With r²SCAN, we obtain for a neutral Ni monovacancy (V$_{Ni}$) (site 3 of 5) in IrNi$_5$ [Amm2] (36 atoms per supercell) a DOS within ~0.4 eV of E$_F$ of 1.231 states/eV per atom, a spin polarization P close to the Fermi level of -62.18 %, a total magnetic moment per cell of 26.26 μ_B and a maximum site-projected spin moment of 0.917 μ_B.